DFT-r2SCAN run on Li₃PaSn₂Se₆ [C2/m] finished: formation energy relative to the convex hull = 24 meV per atom, energy of cohesion = 3.88 eV/atom, ρ_calc = 5.47 g/cc, ΔEf with SOC = -1.144 eV/atom
DFT-r2SCAN run on CsGa₂P₅O₁₆ [Pc] finished: formation energy relative to the convex hull = 0.0 meV per atom, energy of cohesion = 5.22 eV/atom, ρ_calc = 3.47 g/cc